Compound; Symmetry; Functional; Result
BiGeMnO₅; C2/c, No. 15; r2SCAN+U; mean Mn spin moment together with the spin it induces in its surroundings 4 Bohr magnetons
Y2NiIrZn; Imm2; DFT-r2SCAN; "interband ε_2 at 0.5 eV 62; interband ε_2 at 0.75 eV 46; interband ε_2 at 1 eV 31; interband ε_2 at 1.25 eV 24; interband ε_2 at 1.5 eV 20; interband ε_2 at 2 eV 16"
Rb2TlZnCl5; I4/mcm; r2SCAN+rVV10; "V_zz(Rb) -4.03 ×10²¹ V/m²; Rb-site field-gradient asymmetry parameter 0.02; Rb NQCC (absolute value) 13.0 MHz; highest-frequency Rb NQR line 6.51 MHz; V_zz(Tl) -5.60 ×10²¹ V/m²; Tl-site field-gradient asymmetry parameter 0.00"
Cl₃NbSe; P2/c, No. 13; r2SCAN+rVV10 shifted to the HSE06 gap; "refractive index for 589 nm light polarised parallel to the b-axis 2.39; n(589 nm) at 38° from the a axis 2.50; refractive index at 589 nm at 30° to the c axis 2.85"
HfTe2S6; C2/m; r2SCAN+rVV10; "5d-projected electron count per Hf site in the occupied bands 2.6; 5s-projected electron count per Te site in the occupied bands 2.0; centroid of the occupied Te 5s PDOS (E_VBM = 0) -11.32 eV; 5p-projected electron count per Te site in the occupied bands 3.0; 3p-projected electron count per S site in the occupied bands 4.5; centroid of the occupied S 3p PDOS (E_VBM = 0) -2.79 eV"
P₆Sr₃UY₂; C2/m, No. 12; r2SCAN+rVV10; electron effective mass 9.70 m₀
SrPmAgS3; P21/m; DFT-r2SCAN; "minimum Ag–S interatomic distance 2.53 Å; minimum Pm–S interatomic distance 2.84 Å; minimum Sr–S interatomic distance 3.06 Å"
AgGaIn₄; I4/mcm, No. 140; DFT-r2SCAN; "mean Bader charge on silver atoms -0.34 e; mean Bader charge on indium atoms 0.15 e; mean Bader charge on gallium atoms -0.28 e"